According to RPBE on r2SCAN geometries, a lattice O atom given an initial recoil energy in hafnium oxide (HfO2) (monoclinic baddeleyite lattice (a < b < c, β = 99°), single 42.8 eV recoil of an atom with 4-fold Hf coordination, simulation box of 192 atoms at 0 K, initial velocity roughly 3° from [100] and 61° from the vector to a bonded neighbor, along a line passing 1.1 Å from the O atom 2.8 Å in front) (remark: not checked against measurements) has an E_stored (relaxed defect configuration) of 5.46 eV.
At the RPBE ΔSCF on r2SCAN+rVV10 geometries level, a Si atom (in SiH; bonded to H, and to 4 W of the surface) of the adsorbed product of the step SiH2* → SiH* + H* (earlier: SiH4 dissociates at its bond to H, then the fragment gives H to the face) on bare W(110) (coverage 0.88 per nm²) (remark: its lab check passed, but had no case like this; the product may have lower forms) shows a Si 2p3/2 binding energy (referenced to the Fermi level, calibrated to one measured line) of 98.72 eV.
According to PBEsol ΔSCF on r2SCAN+rVV10 geometries, a surface Si atom (bonded to 3 N, and to F of the adsorbate; 0.3 Å below the adsorbate-free surface's top heavy atom; one of 3 alike) beside reacted MoF6 (split into F3Mo (on N) and 3 × F (on Si)) on β-Si3N4 (0001) surface without adsorbates (at a coverage of 0.67/nm²) (remark: its lab check passed, but had no case like this; the surface is metastable, as it has a lower form; other products may be lower) has a BE(Si 2p3/2) relative to E_vac of the surface prior to adsorption (single-line experimental calibration) of 107.18 eV and a XPS chemical shift of Si 2p3/2 from the substrate component of 0.45 eV.
According to r2SCAN+rVV10 on r2SCAN geometries, one impact of a neutral 50 eV Ar atom on clean Ru(0001) (at normal incidence, lateral offsets 0.77 Å from Ru at the top and 1.30 Å from Ru 2.0 Å down from the top, surface at 0 K) (remark: not checked against measurements; one trajectory, not a mean) has an E(relaxed slab) + E(departed species at rest) − E(initial slab) − E(free projectile) of 3.98 eV.
At the r2SCAN meta-GGA level, an O atom (bonded to 2 In, 1 Ga and 1 Zn; 2.89 Å from the defect) at an O vacancy with one H 3.6 Å away (charge -1; as H on metal; the missing O was bonded to 2 In and 2 Zn; the metals nearest to the vacant site are In at 1.8 Å, In at 2.1 Å, Zn at 2.3 Å, Zn at 2.4 Å and In at 3.5 Å) in amorphous InGaZnO_x (In/Ga/Zn molar ratio 1/1/4) (remark: not checked against measurements; a learned potential made the glass; it may ionize in a larger cell; metals trap two of the electrons, and in HSE06 such forms are almost never as stable as charge +1; without the cell's charged background, about 0.2 eV higher per unit of positive charge; with the core hole its sign may differ) shows an initial-state O 1s core-level shift (CLS) from the mean O binding energy in the defect-free film of -0.06 eV and a change in the atom's initial-state O 1s binding energy on introducing the defect of -0.07 eV.
According to r2SCAN ΔSCF on r2SCAN+rVV10 geometries, a surface O atom (bonded to H and 2 La, and to Al of the adsorbate; 0.2 Å above the adsorbate-free surface's top heavy atom) beside the adsorbed product of the step O-AlCl2* + H2O → O-AlCl(OH)* + HCl (earlier: AlCl3 monomer binds at O-H and loses Cl as HCl) on hydroxylated hexagonal La2O3(0001), with 10.0 OH per nm² (coverage 0.83 per nm²) (remark: its lab check passed, but had no case like this; one of several forms of this termination; the surface is metastable, as it has a lower form; the product may have lower forms; a little less sure, as it converged slowly) has a BE(O 1s) relative to E_vac of the surface prior to adsorption (single-line experimental calibration) of 535.76 eV.
According to HSE06-D3(BJ)//r2SCAN+rVV10, the ligand transfer F* + SiHCl(CH3)2 → H* + SiFCl(CH3)2, which hands H to a top Si atom (originally bonded to 3 O and 1 F) on amorphous SiO2 (4.1 F nm⁻²) (simulation cell with a 1.45 nm² cross-section parallel to the surface) (remark: r2SCAN+rVV10 missed its lab check on barriers; one patch of a glass that a learned potential made; the surface is metastable, as it has a lower form) has an activation energy from the adsorbed state of 1.88 eV, an energy of the TS referenced to the separated reactants of 1.33 eV, a reverse barrier from the adsorbed products of 1.78 eV and an effective barrier including desorption, defined as the largest rise from any state to a later state of 1.88 eV.
According to HSE06 hybrid DFT, Sc on Si's site next to Ti on Si's site in 4H-SiC [P63mc] (4H polytype, charge 0, spin 1/2, on the quasi-cubic site of Si and the quasi-cubic site of Si, about C1 symmetry, nucleus: Ti with 4 C at 1.93 to 2.02 Å, part of the defect, 5.13 Å from the atom with the most spin) has a net unpaired spin inside the atomic Voronoi polyhedron of -0.003 electrons and an atomic d spin population ρ_d (PAW sphere) of -0.002 electrons.
According to HSE06 ΔSCF on r2SCAN+rVV10 geometries, an N atom (bonded to 2 C, and to Ta of the surface) of intact adsorbed pyridine on amorphous Ta2O5 with 4.7 OH per nm² (coverage 0.79 per nm²) (remark: its lab check passed, but had no case like this; one small patch, and a learned potential made the glass; the surface is metastable, as it has a lower form) has a BE(N 1s) relative to E_vac of the surface prior to adsorption (single-line experimental calibration) of 404.47 eV.
At the HSE06 hybrid DFT level, a Si dangling bond (backed by three O) near the interface of SiO2 on Si0.75Ge0.25(001) strained to Si (3.6 Å into the amorphous SiO2 from interface 2, total charge 0, reaction: Si-H + H2S → Si-SH + H2) (remark: one path at one site in one model; not checked against measurements) shows a barrier for the forward reaction of 1.78 eV.
At the RPBE//rev-vdW-DF2 level, SiH3SiH2 adsorbed on Si-terminated tetragonal MoSi2(112) precovered with 3.6 (Cp) per nm² (1.65 nm² of surface per periodic cell) (remark: the same calculation in rev-vdW-DF2 missed its lab check on clean surfaces; the search may have missed a lower arrangement of the layer) shows a formation energy w.r.t. SiH4(g) + H2(g) of 1.28 eV.
At the ωB97X-D3(BJ) level, the transition state of the gas-phase reaction Mo(N(CH3)2)4 + cyclo[OSiH2OSiH2] → Mo(OSiH2OSiH2N(CH3)2)(N(CH3)2)3 (singlet path, step 2 of 2; second reactant: a molecular model of a siloxane ring of two Si; surface modeled: silica) shows a length of the Mo–N bond that is cleaved in the reaction of 2.22 Å, a Mayer bond order of the Mo–N bond broken in the reaction of 0.43, a length of the Si–O bond that is cleaved in the reaction of 2.15 Å, a Mayer bond order of the Si–O bond broken in the reaction of 0.36, a distance between the Mo and O atoms that become bonded in the reaction of 2.19 Å and a Mayer bond index of the Mo-O bond that the reaction creates of 0.31.
According to r2SCAN+rVV10//rev-vdW-DF2, the reaction Rh(CH2CHCHCH2)(Cp)* → Rh(CH2CHCHCH)(Cp)* + H* on Rh(111) precovered with 10.2 O per nm² (1.57 nm² of surface per periodic cell) (remark: the same calculation in rev-vdW-DF2 missed its lab check on clean surfaces' barriers; an adsorbate's ring lies on the surface, and has nearly left its metal; the slab's lower magnetic state isn't used) has an E_TS − E_IS, with the adsorbed reactant as initial state of 1.95 eV.
At the rev-vdW-DF2 level, the reaction NiCp2(g) + 43/2 O3(g) → Ni(s) + 10 CO2(g) + 7/2 H2(g) + 43/2 O2(g) + 3/2 H2O(g) (remark: this method missed its lab check, putting depositions too far uphill) shows an electronic reaction energy ΔE_r of -73.44 eV, a reaction Gibbs energy at 200 °C with all gaseous species at partial pressures of 1 bar of -82.79 eV, a reaction Gibbs energy at 300 °C with all gaseous species at partial pressures of 1 bar of -84.71 eV and a reaction Gibbs energy at 400 °C with all gaseous species at partial pressures of 1 bar of -86.59 eV.
According to LAK on r2SCAN geometries, an H atom (of a hydroxyl; nearest O at 0.986 and 2.05 Å; its O has Ga at 1.97 Å (which has 4 O), In at 2.34 Å (5 O), In at 2.64 Å (6 O)) at an O vacancy holding two H (charge +2; as one H on metal and a hydroxyl; the missing O was bonded to 2 In and 2 Ga; nearest metals Ga at 1.8 Å, In at 2.4 Å, Ga at 2.4 Å, In at 2.4 Å and Ga at 3.4 Å) in a-InGaO (In:Ga = 3:1) (remark: such values missed their lab check, which had only other elements; a learned potential made the glass) has an electric quadrupole coupling constant C_Q of the ²H nucleus of 0.236 MHz and a quadrupolar asymmetry parameter η_Q of 0.06.
According to HSE06 hybrid DFT, Be on C's site next to Mg on C's site in C [Fd-3m] (in its lowest form at each charge) has a (-/2-) thermodynamic transition level above the valence band edge of 3.15 eV, a pressure dependence of the (-1/-2) level above E_V, d(E_T − E_V)/dP of 4 meV/GPa and a ∂(E_CBM − ε(-1/-2))/∂P of 2 meV/GPa.
According to r2SCAN meta-GGA, an In atom (bonded to 5 O at 2.08 to 2.19 Å) in amorphous In2O3 (defect-free, quenched sample 6) (remark: such values missed their lab check, which had only other elements; a learned potential made the glass) has a C_Q (e²qQ/h) of ¹¹⁵In of 257 MHz and a quadrupolar asymmetry parameter η_Q of 0.25.
At the r2SCAN+rVV10 level, initially clean α-MoO3(010) after 1:2 replacement of oxygen by chlorine (1.5 O nm⁻² replaced) (simulation cell with a 1.29 nm² cross-section parallel to the surface) (remark: a rebuilt layer, which a real surface needn't reach; from a provisional projection; the slab may be too thin) shows a mean ICOHP for Cl-Mo pairs where the added Cl binds to 1 Mo of -4.62 eV and a mean chlorine–molybdenum bond order (ICOBI) for added chlorine bound to 1 Mo of 0.84.
At the r2SCAN+rVV10 level, zinc-blende-type Zn0.67Mg0.33O alloyed with La, with cation-site fractions of 12.5% La and 6.25% compensating vacancies (fully relaxed Zn23Mg16La6O48 supercell, one special quasi-random structure) shows a unit-cell volume per cation site of 24.59 Å³.
At the PBEsol on r2SCAN geometries level, one impact of a neutral 25 eV Cl atom on (100)-oriented Si slab with a 2×1 reconstruction and every dimer atom singly terminated by Br (incident along the surface normal, on a trajectory passing 0.93 Å from the Br atom 2.1 Å above the top and 0.70 Å from the Si atom at the top, substrate at 0 K) (remark: not checked against measurements; one trajectory, not a mean) shows a long-term energy change, relaxed Cl-bearing slab and sputtered species at rest, relative to the intact slab plus the free Cl projectile of 2.54 eV.
According to r2SCAN on r2SCAN+rVV10 geometries, an F atom (bonded to C; F-C 1.30 Å; one of 2 alike) of intact adsorbed hexafluorobutadiene on AlN(10-10) (clean surface) (at a coverage of 1.08/nm²) (remark: at best metastable, as a reacted form is lower) has a ground-state Bader charge of F of -0.65 e, a Bader charge on F in the core-hole state, including the charge of the hole of 0.08 e and an adsorbate Bader electron gain in the core-hole state (overstates charge transfer) of 0.21.
At the LC-ωPBE-D3(BJ)/SMD//B3LYP-D4 level, the aqueous cleavage of the Si-O bond of Si(OH)3-OGe(OH)3 (a cluster model of SiGe's oxide) by H3PO4 with H3O⁺ (3 further explicit waters, etchant at 1 mol/L, its parts already together, an alternative to the lowest path found, associative path) (remark: this method missed its lab check) shows a Gibbs energy of activation at 25 °C taken as the largest increase from the reactants or any preceding minimum of 58.6 kJ mol⁻¹.
At the PW6B95-D3(BJ)//ωB97X-D3(BJ) level, the gas-phase ligand exchange Cu(dmap)2 + SiH2I2 → Cu(dmap)I + SiH2IOCH(CH2N(CH3)2)(CH3) (dmap: 1-dimethylamino-2-propoxide) (remark: not checked against measurements) shows an enthalpy change from reactants to products at 298 K of -73.4 kJ mol⁻¹.
According to r2SCAN meta-GGA, a Zn atom (bonded to 4 O; 3.73 Å from the defect) at interstitial H (charge +1; as a hydroxyl; nearest metals Zn at 2.4 Å, In at 2.5 Å, Zn at 2.5 Å, In at 2.9 Å and Zn at 3.1 Å) in amorphous In-Zn oxide (In:Zn = 2:1) (remark: such values missed their lab check; a learned potential made the glass) has a ⁶⁷Zn quadrupole coupling constant (C_Q) of 16.5 MHz and a quadrupolar asymmetry parameter η_Q of 0.82.
According to HSE06 hybrid DFT, germanium substituting for gallium complexed with a gallium vacancy (Ge_Ga–V_Ga) in wurtzite gallium nitride (spin state with total moment 2 μB for defect charge 0 and 1 μB for defect charge -1) (remark: other motions may carry the capture; the carrier moves to other atoms on the way, and a lower barrier may exist; such barriers missed their lab check, and real ones can be far lower) has a ΔE_b for h⁺ capture (Marcus), initial charge state -1 of 0.37 eV.
At the LAK on r2SCAN geometries level, heavily germanium-doped AlN (P63mc, 6.25% of the aluminum replaced, 3.0×10²¹ dopant atoms/cm³) (periodic dopants in the neutral charge state, lattice vectors of the r2SCAN-relaxed undoped host, spin-orbit effects omitted) (remark: not checked against measurements; its carriers are neither clearly free nor bound) shows a calculated centroid of the majority-spin Ge s-derived in-gap level, measured from the valence band maximum of 4.91 eV, a calculated bottom of the majority-spin germanium s level in the gap above the valence band edge of 4.61 eV, a calculated top of the majority-spin Ge s level in the gap above the valence band edge of 5.27 eV, a percent occupancy of the majority-spin Ge s level in the forbidden gap of 76 % and a percentage of the majority-spin Ge s in-gap level residing on the Ge atom of 36 %.
At the r2SCAN meta-GGA level, H interstitial at the perfect screw dislocation in zinc telluride (ZnTe) [F-43m, cubic] (Burgers vector 1/2⟨110⟩, line along ⟨110⟩, lowest-energy core found, one defect per 17.3 Å of dislocation line) (remark: this method missed its lab check in Si) shows a defect–dislocation interaction energy, attraction counted as positive, Fermi energy 0.12 eV above the valence band edge of 0.91 eV and a defect–dislocation interaction energy, attraction counted as positive, Fermi energy 1.45 eV above the valence band edge of 1.54 eV.
At the rev-vdW-DF2//r2SCAN+rVV10 level, the removal of one surface atom as H2O(g) on bare m-ZrO2(001) + 16.8 HF(ads)/nm² in a rearranged geometry (simulation cell with a 1.07 nm² cross-section parallel to the surface) (remark: not checked against measurements; a rebuilt layer, which a real surface needn't reach; an upper bound) shows a ΔE_rem (minimum over sites found, any ligands supplied by the surface) of 1.03 eV.
At the optB88-vdW//rev-vdW-DF2 level, the reaction Ru(acac)2(CO)2* → Ru(acac)(CO)2* + acac* on Al-terminated RuAl(100) precovered with 4.3 C2H5 per nm² (1.61 nm² cell, acac: acetylacetonate) (remark: the same calculation in rev-vdW-DF2 missed its lab check on clean surfaces' barriers; the clean surface was searched harder than the layer; only an estimate, as no saddle converged; it binds differently on the clean surface) shows a change in transition-state energy from the clean surface, with both energies relative to the gas of 2.41 eV.
At the DFT (PBEsol) level, W at the Σ19 (331)[1-10] symmetric tilt grain boundary in fcc Cu (solute concentration per unit boundary area: 0.9 nm⁻²) (remark: the same calculation in r2SCAN missed its lab check) shows a strongest-binding-site segregation energy, relative to the most stable site in bulk Cu (negative if bound) of -0.39 eV.
At the HSE06 hybrid DFT level, oxygen substituting for arsenic complexed with hydrogen in an interstitial position (O_As–H_i) in zinc blende gallium arsenide (total spin moment of 1 μB in the +1 charge state and 0 μB in the 0 charge state, with a metastable structure in the 0 charge state) (remark: one charge is never the lowest (negative U); it has rearranged away from the named sites; from an extrapolated curve; such values missed their lab check) shows a relaxation energy in charge state +1, from the equilibrium geometry of charge state 0 of 0.89 eV.
According to r2SCAN+rVV10//rev-vdW-DF2, splitting of Al(CH3)3* into Al(CH3)2* and CH3* on the (110) face of molybdenum with preadsorbed oxygen at 6.2 × 10¹⁴ cm⁻² (1.12 nm² of surface per periodic cell) (remark: the same calculation in rev-vdW-DF2 missed its lab check on clean surfaces' barriers; an adsorbed state may be short-lived) has an E_TS − E_IS, with the adsorbed reactant as initial state of 0.06 eV.